Simulation summary

formula & symmetry & system & functional & result \\
\hline
monoclinic BaCa2Pb3S6 & C2/m & - & PBEsol & formation enthalpy -1.3 eV per atom \\
triclinic CsTlCu2Br3Cl & P1 & ε_biax = -2.4% in the (001) plane & PBEsol & lowest optical-branch frequency at the BZ center (negative for an imaginary mode) 16.66 cm⁻¹; average high-frequency dielectric constant 3.893; polarization-averaged long-wavelength refractive index 1.973 \\
orthorhombic CaCoOS & Cmc21 & sheared by +1.5% between the [010] and [100] axes & PBEsol+DMFT & calculated Eg 2.8 eV \\
Mg2Zn4S5Te & P3 & - & PBEsol & formation enthalpy -0.9 eV per atom \\